Computed values

monoclinic Ti$_2$V$_3$Mo$_2$ (C2/m) was studied in HSE, where its calculated E$_g$ equals 0.00 eV. Within r²SCAN, the (0 1 0) surface plane of orthorhombic ordered Sr$_{0.5}$Ca$_{0.5}$Ga (Amm2) (6.2 Å thick film) is found to have a calculated E$_g$ of 0.00 eV. The (1 1 0) surface plane of tetragonal Fe$_3$Pt$_2$Ni (P4/mmm) (5.6 Å thick film) was studied in GGA-PBEsol, where its calculated E$_g$ equals 0.00 eV. orthorhombic ordered Cs$_{0.5}$K$_{0.5}$AcCl$_4$ (Imma) was studied in HSE, where its calculated E$_g$ equals 5.10 eV.